{"formula": "Gd5Ga2Al", "sg": "I4/mcm", "xc": "PBE+U", "highest spin magnetic moment among all atomic sites [Bohr magnetons]": 7.120}